Computed values

crystal  symmetry  functional  result
Rb₃YAc₂S₆  C2/m  r2SCAN+rVV10  conduction-band density-of-states effective mass 1.2 m₀; electron effective density of states (Nc) at room temperature 3.1e+19 cm^-3; splitting between the lowest and second-lowest conduction bands 0.38 eV; hole effective mass m_p* 2.2 m₀; hole DOS mass m_dh 3.3 m₀; N_v at room temperature 1.5e+20 cm^-3
C₁₀H₁₈CdN₄O₈  C2/m  r2SCAN+rVV10  conduction-band density-of-states effective mass 7.0 m₀; electron effective density of states (Nc) at room temperature 4.7e+20 cm^-3; splitting between the lowest and second-lowest conduction bands 0.00 eV; hole effective mass m_p* 5.2 m₀; hole DOS mass m_dh 7.3 m₀; N_v at room temperature 5e+20 cm^-3
KCuThSe₂S  Cmcm  r2SCAN+rVV10  conduction-band density-of-states effective mass 0.91 m₀; electron effective density of states (Nc) at room temperature 2.2e+19 cm^-3; splitting between the lowest and second-lowest conduction bands 0.22 eV; hole effective mass m_p* 2.4 m₀; hole DOS mass m_dh 2.9 m₀; N_v at room temperature 1.2e+20 cm^-3
MgCoCr₄O₈  I4̄m2  r2SCAN+U  conduction-band density-of-states effective mass 2.5 m₀; electron effective density of states (Nc) at room temperature 1e+20 cm^-3; energy separation to the next conduction band of the same spin 0.12 eV; hole effective mass m_p* 8.4 m₀; hole DOS mass m_dh 6.5 m₀; N_v at room temperature 4.2e+20 cm^-3